[GGA-PBE] As4 Na4 Sb1 V1 (space group No. 23) (remark: without LO-TO splitting): highest-frequency Γ mode without LO–TO splitting = 331 cm⁻¹
[GGA-PBEsol] Pb6S5Se (space group C2/m) (remark: without LO-TO splitting): highest-frequency Γ mode without LO–TO splitting = 220 cm⁻¹
[GGA-PBEsol] magnesium zinc oxide Mg4ZnO5 (space group No. 71) (remark: without LO-TO splitting): highest-frequency Γ mode without LO–TO splitting = 609 cm⁻¹
[PET-OMat-S (machine-learned potential)] TiMoC (space group P3m1) (remark: without LO-TO splitting): highest-frequency Γ mode without LO–TO splitting = 683 cm⁻¹